Computed values

Formula & Case & Functional & Remark & Log10 of the uptake rate on Mo(110) over that on dried SiO2 (150 °C) & Log10 of the uptake rate on Mo(110) over that on dried SiO2 (250 °C) & Log10 of the uptake rate on Mo(110) over that on dried SiO2 (350 °C) \\
\hline
bare Mo(110) versus dried amorphous SiO2, with strained, exposed Si and 1.4 free OH per nm² & initial uptake of bis(ethylbenzene)molybdenum with no inhibitor, precursor partial pressure 10 Pa & transition-state theory on r²SCAN+rVV10 (no better than guessing on published processes) & this method missed its lab check on sticking probabilities; first steps on ideal surfaces, not a film's selectivity; one patch of a glass that a learned potential made; the slab has a lower form; this approach missed its lab check on selectivity; uptake on Mo(110) may be too high; uptake on dried SiO2 may be too low & 8.1 & 7.5 & 7.1 \\